First-principles data

compound; system; method; remark; result
clean Si(001)-(2×1) surface; band of the wag of AsH2 bonded to Si (one mode per cell) at the reacting site after the step AsH3(g) → AsH2* + H* (at the two atoms of one dimer (bare Si and bare Si)), slab model with a cell area of 2.4 nm²; PBEsol; "not checked against measurements; the product may have lower forms; rough, from few k-points"; sum of the two in-plane components of the infrared intensity per cell 45 km/mol
(101) surface of α-cristobalite SiO₂ with 4.9 Q³ silanols/nm²; band of the antisymmetric Si-H stretch of SiH2 bonded to I and O (one mode per cell) at the reacting site before the step O-SiH2I* + H2O → O-SiH2(OH)* + HI (earlier: SiH2I2 binds at O-H and loses I as HI), slab model with a cell area of 1.6 nm²; PBEsol; not checked against measurements; IR intensity per cell from the dynamic dipole normal to the surface 10 km/mol
β-phase Si₃N₄ (0001) surface with areal densities of 6.0 NH₂/nm² and 6.0 NH/nm²; "band of the rock of CH3 bonded to N (the 4th highest in wavenumber of 4 such; one mode per cell) at the reacting site after the step N-H* + SiMe3(NMe2) → N-SiMe2(NMe2)* + CH4, slab model with a cell area of 1.5 nm²"; PBEsol; "not checked against measurements; the product may have lower forms"; IR intensity per cell from the dynamic dipole normal to the surface 0.1 km/mol